{"compound": "amorphous InGaZnO4 with a low mass density of 4.75 g cm⁻³", "system": "In atom (bonded to 5 O; to 6 O without the defect; 2.41 Å from the defect) at an O vacancy holding one H (charge +1; as H on metal; the missing O was bonded to 2 In and 1 Ga; nearest metals Ga at 1.9 Å, In at 2.4 Å, In at 2.9 Å, Zn at 3.3 Å and Zn at 4.0 Å)", "method": "r²SCAN", "remark": "such values missed their lab check, which had only other elements; a learned potential made the glass", "¹¹⁵In NQCC (C_Q) [MHz]": 211, "asymmetry parameter of the nuclear quadrupole interaction": 0.29}